| crystal | symmetry | case | theory | remark | result |
|---|---|---|---|---|---|
| orthorhombic BiCuH₄ | Cmmm | at 8 GPa | rev-vdW-DF2 | - | unit-cell parameter a 5.990 Å; lattice parameter b 6.594 Å; c-axis lattice parameter 3.044 Å; volumetric mass density 7.640 g cm⁻³; average distance from each atom to its closest neighbor 1.730 Å; minimum first-shell coordination distance d_min of Cu 1.583 Å |
| tetragonal Rh₂SnV | I4/mmm | -0.5% biaxial strain in the (001) plane | r²SCAN | - | strain perpendicular to the (001) plane 0.533 % |
| orthorhombic CuO₇Zn₆ | Imm2 | - | PBE | - | volumetric mass density 5.463 g cm⁻³; average distance from each atom to its closest neighbor 1.991 Å; unit-cell parameter a 3.270 Å; lattice parameter b 22.90 Å; c-axis lattice parameter 4.609 Å; mean distance between the copper site and the 4 closest atoms 1.998 Å |
| monoclinic HfIrO₈Ru₂ | C2/m | - | PET-OMat-S (machine-learned potential) | without LO-TO splitting | highest Γ-point phonon frequency 727 1/cm |
| orthorhombic LaNaO₆Zr₂ | Imm2 | - | PBEsol | - | ΔH_f -3.26 eV/atom |
| orthorhombic CoCu₇ | Pmmm | - | vdW-DF-C09 | - | density of states within about 0.2 eV of the Fermi energy 0.608 states/eV per atom; spin polarization P close to the Fermi level -46.63 %; maximum atom-resolved spin moment 1.488 μ_B |
| FeSe | - | sheet | PBEsol | doubtful | WF 4.38 eV |
| rhombohedral CaS₂Sn | R-3m | - | HSE06 | - | calculated direct band gap 1.778 eV |